First-principles data

CuPt-ordered In0.5Ga0.5Sb [R3m, No. 160], (11-20) surface, 9.1 Å thick
functional: DFT-LDA
electron affinity: 4.05 eV

ZrSSe [P3m1]
functional: rev-vdW-DF2
lattice constant a: 3.711 Å
lattice constant c: 6.003 Å
density: 4.690 g/cm³
mean distance to the nearest neighbour: 2.608 Å
mean spacing of the layers: 6.003 Å

Janus PtSSe [P3m1, No. 156], 2D sheet, number of layers: 1
functional: PBE+D3(BJ)
remark: doubtful
electron affinity: 4.79 eV

Ag5Pb2O6 [P-31m]
functional: r²SCAN+rVV10
density of states within about 0.4 eV of the Fermi level: 0.102 states/eV per atom

AlB2-type zirconium diboride, (11-20) surface, 7.9 Å thick
functional: DFT (PBEsol)
work function: 4.00 eV
experimental value: ZrB2 (P6/mmm): work function 3.7 eV (probably effective work function, thermionic emission)

cubic aluminum nitride [F-43m, No. 216], (110) surface, 6.2 Å thick
functional: HSE06@PBE
calculated band gap: 3.73 eV
experimental value: bulk AlN (zincblende, F-43m): band gap 5.34 eV

Hf3CN2 [Immm, No. 71]
functional: AM05
density of states within about 0.4 eV of the Fermi level: 0.248 states/eV per atom

PbMnCl2I2 [P2/m, No. 10], 2D sheet, number of layers: 1
functional: HSE06 hybrid DFT
remark: doubtful: the step to a band edge, which was taken from another method's bands, may not hold here
calculated band gap: 3.66 eV

Fe2PtNi [Pmmm, No. 47]
functional: optB88-vdW
net magnetic moment: 1.61 μB per atom

Mg3Zn5O8 [P3m1], neutral Mg vacancy (site 3 of 3), 48-atom cell
functional: r2SCAN meta-GGA
remark: doubtful: the moment doesn't fit the electron count, so bands are partly filled on this k-mesh
net spin moment of the cell: 1.84 μB
largest spin moment on one atom: 0.342 μB

cubic perovskite SrNbO3 [Pm-3m]
functional: r2SCAN meta-GGA
density of states within about 0.4 eV of the Fermi level: 0.244 states/eV per atom
shear modulus (Hill average): 89.91 GPa
Young's modulus (Hill average): 233.0 GPa
elastic constant C11: 375.5 GPa
elastic constant C12: 97.67 GPa
elastic constant C44: 66.71 GPa

TaVTe5Se3 [P1, No. 1]
functional: PET-OMat-S (machine-learned potential)
volume: 26.5 Å³ per atom

titanium aluminide [P-6m2, No. 187], (11-20) surface, 8.5 Å thick
functional: DFT (PBEsol)
density of states within about 0.2 eV of the Fermi level: 0.912 states/eV per atom

antifluorite potassium oxide
functional: MACE-MPA-0 (machine-learned potential)
formation energy: -1.10 eV per atom
experimental value: formation enthalpy -361.5 kJ/mol, or -1.2489 eV/atom (constant-enthalpy free-energy fit from 298 K)

HfNF [F-43m, No. 216], (110) surface, 16.3 Å thick
functional: r2SCAN meta-GGA
surface energy: 1.20 J/m²

NbPSe [C2/m, No. 12]
functional: DFT (PBEsol)
density of states within about 0.4 eV of the Fermi level: 0.492 states/eV per atom

In2GaAs3 [Imm2], (100) surface, 4.2 Å film
functional: DFT (PBEsol)
ionization potential: 5.15 eV

CoNiSi2 [Pmn21, No. 31]
functional: DFT (PBEsol)
density of states within about 0.2 eV of the Fermi level: 0.314 states/eV per atom

millerite (nickel(II) sulfide), (11-20) surface, 9.4 Å thick
functional: DFT (PBEsol)
mean distance to the nearest neighbour: 2.182 Å
distance between the film's outermost nuclei: 8.057 Å
shortest distance between two atoms: 2.162 Å

monoclinic zirconia, (001) surface, 10.6 Å thick
functional: DFT-LDA
electron affinity: 3.69 eV
experimental value: ZrO2 (phase not stated): electron affinity 2.5 eV

ordered Ga0.75Al0.25As0.25Sb0.75 [R3m, No. 160], neutral Al on the Sb site (site 2 of 3), 32-atom simulation cell, with respect to the elemental phases
functional: SevenNet-l3i5 (machine-learned potential)
formation energy: 0.62 eV

NbWS4 [Cm, No. 8], 2D sheet, 2-layer stack
functional: DFT-LDA
density of states within about 0.2 eV of the Fermi level: 0.497 states/eV per atom

cubic aluminum phosphide, (110) surface, 3.9 Å thick
functional: HSE06 hybrid DFT
calculated smallest direct gap: 3.214 eV
experimental value: bulk AlP (F-43m): smallest direct gap 3.6 eV (298 K, at zone centre)

TaNbAsP [Pc]
functional: DFT (PBE)
volume: 16.8 Å³ per atom

ScIn3O6 [R3, No. 146], neutral Sc on the In site (site 2 of 3), 30-atom simulation cell, with respect to the elemental phases
functional: DFT (PBE)
formation energy: -4.95 eV

aluminum arsenide, (110) thin film, slab thickness of about 8 Å
functional: PBE0@PBE
ionization potential: 6.15 eV

CsAgO [I4/mmm, No. 139], P atom occupying an O lattice site, 1/12 substitution
functional: DFT-LDA
calculated widest gap near the Fermi level: 0.941 eV
calculated gap between filled and empty levels: 0.421 eV

monoclinic GaAlO3 [C2/m, No. 12], (100) surface, 5.8 Å thick
functional: SevenNet-0 (machine-learned potential)
surface energy: 0.56 J/m²

α-SnO [P4/nmm], sheet, 2 layers
functional: revPBE+D3(BJ)
calculated smallest direct gap: 2.230 eV
experimental value: bulk SnO (P4/nmm): smallest direct gap 2.27 eV

Zn6As2PBr3 [P1, No. 1]
functional: DFT (PBEsol)
remark: doubtful: the cell and its end members may not have kept one structure
energy of mixing from Zn2AsBr and Zn2PBr in the P2 structure: -2.865 meV/atom

MgCdS2 [R-3m]
functional: GLLB-SC
calculated band gap: 2.85 eV

cristobalite silica [P41212, No. 92], (001) surface, 5.1 Å thick
functional: DFT (PBE)
electron affinity: 4.14 eV
experimental value: SiO2 (amorphous): electron affinity 0.9 eV (300 K, approximate)